clean TiN(100) surface, reaction [C6H6N]* + Ru(cymene)(chd) → [C6H6N]Ru(cymene)* + chd (Ru(cymene)(chd) = (1,3-cyclohexadiene)(p-cymene)ruthenium) at a full inhibitor layer of aniline (bound by aniline → C6H6N* + ½ H2; 4.5 per nm²), cell footprint 1.78 nm²; rev-vdW-DF2//r2SCAN+rVV10 (remark: not checked against measurements; from a constrained structure, not a true saddle); E_TS relative to the separated reactants 6.05 eV; activation barrier relative to the adsorbed state 6.60 eV
amorphous SiO2 with 4.1 OH per nm², reaction O-[C10H23Si]* + Hf(NMe2)4 → O-Hf(NMe2)3* + [C10H23Si]NMe2 (Hf(NMe2)4 = tetrakis(dimethylamido)hafnium) at a full inhibitor layer of (dimethylamino)dimethyl(octyl)silane (bound by SiMe2(nOct)(NMe2) + H* → SiC10H23* + C2H7N; 2.8 per nm²), less one molecule per cell,, 1.45 nm² cell; HSE06-D3(BJ)//r2SCAN+rVV10 (remark: not checked against measurements; a higher saddle may lie on the way; an unconfirmed saddle; one patch of a glass that a learned potential made; the reference layer relaxed to a lower form; the slab has a lower form); E_TS relative to the separated reactants 1.73 eV; activation barrier relative to the adsorbed state 2.58 eV
a-HfO2 slab with 6.7 surface OH per nm², reaction O-H* + Hf(NO3)4 → O-Hf(NO3)3* + HNO3 at a full inhibitor layer of butanethiol (bound by BuSH + OH* → C4H9S* + H2O; 3.3 per nm²), less one molecule per cell,, cell footprint 1.19 nm²; r2SCAN+rVV10 (remark: not checked against measurements; a higher saddle may lie on the way; an unconfirmed saddle; one patch of a glass that a learned potential made); E_TS relative to the separated reactants -1.30 eV; activation barrier relative to the adsorbed state 0.44 eV; shift of the transition-state energy by the inhibitor, inhibited less uninhibited surface, each at its best site 0.27 eV
bare Ru(0001) surface, reaction SiH2(NEt2)2 → SiH(NEt2)2* + H* (SiH2(NEt2)2 = bis(diethylamino)silane) at a full inhibitor layer of butanethiol (bound by BuSH → C4H9S* + ½ H2; 5.7 per nm²), less one molecule per cell,, cell footprint 1.57 nm²; r2SCAN+rVV10 (remark: not checked against measurements; an unconfirmed saddle); E_TS relative to the separated reactants 0.28 eV; activation barrier relative to the adsorbed state 0.91 eV
bare W(110) surface, reaction [C3H5O]* + HfCl4 → Cl* + [C3H5O]HfCl3 at a full inhibitor layer of acetone (bound by acetone → C3H5O* + ½ H2; 4.7 per nm²), cell footprint 1.48 nm²; optB88-vdW//r2SCAN+rVV10 (remark: not checked against measurements; the top may be a constrained point on the way into the layer); E_TS relative to the separated reactants -0.44 eV
Si0.5Ge0.5(100):OH,H with OH on Si and H on Ge in each dimer, alternating sides along the row, reaction O-[C3H9Si]* + HfCl4 → O-HfCl3* + [C3H9Si]Cl at a full inhibitor layer of (dimethylamino)trimethylsilane (bound by SiMe3(NMe2) + H* → SiC3H9* + C2H7N; 3.3 per nm²), cell footprint 1.22 nm²; HSE06-D3(BJ)//r2SCAN+rVV10 (remark: not checked against measurements; a higher saddle may lie on the way; one random arrangement of the alloy); E_TS relative to the separated reactants 2.17 eV; activation barrier relative to the adsorbed state 2.60 eV
bare Cu(111), reaction C12H28NSi* + H2 → SiMe2(nOct)(NMe2) + H* at a full inhibitor layer of (dimethylamino)dimethyl(octyl)silane (bound by SiMe2(nOct)(NMe2) → SiC12H28N* + ½ H2; 1.3 per nm²), 1.48 nm² cell; optB88-vdW//r2SCAN+rVV10 (remark: r2SCAN+rVV10 missed its lab check on layers' densities and losses; crowded by its periodic images); E_TS relative to the separated reactants 0.69 eV; max ΔE‡ from a minimum on the path 0.82 eV
wz-CoO(0001) with 5.7 bridging OH nm⁻², as a model of the native oxide on cobalt, reaction O-H* + Hf(NMe2)4 → O-Hf(NMe2)3* + HNMe2 (Hf(NMe2)4 = tetrakis(dimethylamido)hafnium) at a full inhibitor layer of ethanol (bound by EtOH + OH* → C2H5O* + H2O; 5.7 per nm²), less one molecule per cell,, cell footprint 1.40 nm²; HSE06-D3(BJ)//r2SCAN+rVV10 (remark: not checked against measurements); E_TS relative to the separated reactants 1.00 eV; activation barrier relative to the adsorbed state 1.72 eV; reaction energy to the adsorbed products, relative to the separated reactants 0.07 eV; ΔE, separated reactants → separated products -0.10 eV